Computed values

Compound	Space group	Case	Functional	Remark	Result
Pt4NiAg (110) surface	#123	7.8 Å slab	LDA	-	density of states within about 0.2 eV of the Fermi level 1.478 states/eV per atom; spin polarisation near the Fermi level -22.16 %; largest spin moment on one atom 0.680 μB
Zr3N2	Immm	-	HSE06	-	density of states within about 0.2 eV of the Fermi level 0.332 states/eV per atom
La5Ag4Al	P4/mmm	-	HSE06	-	density of states within about 0.2 eV of the Fermi level 0.640 states/eV per atom
WIr	P4/mmm	(110) surface, 7.8 Å film	GAM	-	density of states within about 0.2 eV of the Fermi level 0.958 states/eV per atom
TiW2 (100) surface	#139	11.0 Å slab	r2SCAN+SOC	-	density of states within about 0.2 eV of the Fermi level 0.950 states/eV per atom
Ru2Ir	#164	-	v2-sregTM	-	density of states within about 0.2 eV of the Fermi level 0.859 states/eV per atom
Sr6Pt2Au (10-10) surface	#162	12.9 Å slab	PBEsol	doubtful	density of states within about 0.2 eV of the Fermi level 0.511 states/eV per atom
ScHf2Zr3N6 (010) surface	#12	4.8 Å slab	HISS	-	density of states within about 0.2 eV of the Fermi level 0.438 states/eV per atom
IrIn3 (010) surface	#62	4.2 Å slab	HSE06	-	density of states within about 0.2 eV of the Fermi level 0.652 states/eV per atom
LaCoPdP2	P4/nmm	-	LDA	-	density of states within about 0.2 eV of the Fermi level 0.451 states/eV per atom
Fe2IrRh6	#12	-	r2SCAN+rVV10	-	density of states within about 0.2 eV of the Fermi level 1.162 states/eV per atom; spin polarisation near the Fermi level 19.11 %; largest spin moment on one atom 3.286 μB
CaPtGa2 (010) surface	#63	15.1 Å slab	r²SCAN	-	density of states within about 0.2 eV of the Fermi level 0.510 states/eV per atom
PdAu8 (110) surface	#139	18.2 Å slab	HSE06	-	density of states within about 0.2 eV of the Fermi level 0.254 states/eV per atom
TiNb2Ge6	#21	-	r²SCAN	-	density of states within about 0.2 eV of the Fermi level 0.277 states/eV per atom
Ta3Mo	Immm	(010) surface, 9.2 Å film	r2SCAN+SOC	-	density of states within about 0.2 eV of the Fermi level 1.013 states/eV per atom
HfAgZn	P-62m	(10-10) surface, 6.7 Å film	HSE06	-	density of states within about 0.2 eV of the Fermi level 0.532 states/eV per atom